amorphous InGaZnO4 of low density (4.75 g/cm³), In atom (neighbours O at 2.08, 2.20, 2.25 and 2.30 Å; nearest metal Ga at 2.91 Å; 2.83 Å from the defect) with the most spin in its sphere at an O vacancy holding one H (charge 0; as H on metal; the missing O was bonded to 1 In, 1 Ga and 1 Zn; nearest metals Zn at 1.7 Å, Ga at 1.9 Å, In at 2.8 Å, Ga at 3.2 Å and Zn at 3.7 Å) | LAK on r2SCAN geometries (remark: a learned potential made the glass; it may ionize in a larger cell; this form is never the stable one in HSE06) | local s spin magnetization inside the PAW sphere 0.141 electrons | l = 1 projected spin population in the atom's PAW augmentation sphere 0.061 electrons | d-orbital spin population in the atom's PAW sphere 0.005 electrons